First-principles data

Task: estimate the DFT-PBEsol result for MnZn3 intermetallic (Pm-3m) (remark: not the ground state).
Answer: magnetic moment 0.6 μB per atom

Task: estimate the DFT-PBEsol result for TiAu (Pmma) (at 9 GPa).
Answer: magnetic moment 0.2 μB per atom